Mg5HgO6 in P2/m; MACE-MPA-0 (machine-learned potential); lowest optical phonon frequency at Γ (imaginary shown as negative): 74.82 cm⁻¹